Compound, Space group, Theory, Bulk modulus [GPa]
ErAsSe, No. 62, r2SCAN+rVV10, 87
LaInO, No. 129, r²SCAN, 57
BaPb2Bi2, No. 139, r2SCAN+rVV10, 38
NaTaB4, No. 191, r²SCAN, 152
KInW2O8 (potassium indium tungstate), No. 164, r²SCAN, 37
BaAuGa, P213, r²SCAN, 52
Rb2ZnSnTe4, I-42m, r2SCAN+rVV10, 21
Sc2CoAl4Si2, No. 139, r²SCAN, 110
NiRhSn4, No. 123, r²SCAN, 103
Li2NiMn(PO4)2, No. 26, r2SCAN+U, 100
ZnCrP2O7, P-1, r2SCAN+U, 122
ZnSnF6, R-3, r2SCAN+U, 26
La2Pd21P6, No. 225, r²SCAN, 164
In4AsSe3, I4/mmm, r2SCAN+rVV10, 66
Th6Mn23, No. 225, r²SCAN, 68
KTbTe4, P4/nbm, GGA-PBEsol, 30